Computed values

orthorhombic IrCuGaAl (Cmme, #67) by DFT (r2SCAN) => elastic constant (C11) 349 GPa, elastic constant (C12) 122 GPa, elastic constant (C13) 133 GPa, elastic constant (C22) 339 GPa, elastic constant (C23) 112 GPa, elastic constant (C33) 308 GPa